Calculated properties

Calculations on Sr3CaSe4 in Cmmm (at T = 300 K) with r2SCAN+rVV10 yield a phonon thermal conductivity in the a direction inside one 100 nm grain of 5.6 W m-1 K-1, a κ_L ∥ b (within one 100 nm grain) of 5.1 W m-1 K-1 and a c-axis κ_ph within one 100 nm crystallite of 6.1 W m-1 K-1.

Calculations on tetragonal pentatantalum trisilicide with r2SCAN (remark: without LO-TO splitting) yield a highest optical phonon frequency at Γ of 490 cm^-1.

With r2SCAN + SOC, we obtain for HgSnSe in P3m1 (remark: The undoped crystal's own electrons and holes change the coefficient by 10 μV/K or more up to 10²⁰ per cm³ at 300 K, up to 10²¹ at 600 K and up to 10²¹ at 900 K, and the second set's often at heavier doping and lower temperature too. Those values, of which some even have their sign reversed, hang on the overlap, and on giving electrons and holes the same relaxation time. r2SCAN can close a real gap. HSE06 gives these bands no gap) a 300 K conductivity-to-relaxation-time ratio (undoped) of 55 ×10¹⁸ per Ω m s, a 600 K conductivity-to-relaxation-time ratio (undoped) of 63 ×10¹⁸ per Ω m s and a 900 K conductivity-to-relaxation-time ratio (undoped) of 74 ×10¹⁸ per Ω m s.

With r2SCAN+rVV10 and r2SCAN, we obtain for BaLaCuSe3 in Cmcm a Fröhlich polaron constant α of conduction electrons of 1.67, a polaron binding energy for electrons of 37 meV, a polaron mass for electrons of 0.87 m0, a Fröhlich coupling constant α for holes of 1.88, a h⁺ polaron binding energy of 41 meV and a polaron mass for holes of 1.1 m0.